formula	symmetry	case	method	remark	result
SrAuAs	#187	-	HSE06	-	near-Fermi-level density of states (DOS, window half-width ≈ 0.4 eV) 0.077 states/eV per atom
Ge2SiN4	I41/amd	Ga substituting for Ge, 1 in 8	HSE06	doubtful	calculated largest gap near EF 2.046 eV; net μ_spin per cell 0.989 μ_B
Ga5N2As2Sb	R3m	(11-20) surface, 5.6 Å film	WC	doubtful: it includes the strain energy of another functional's geometry	γ_surf 0.40 J/m2
InGa3N4	#156	Sn_Ga (site 3 of 6), 1 in 18	r²SCAN+D3(BJ)	doubtful: it includes the strain energy of another functional's geometry	substitution energy 2.55 eV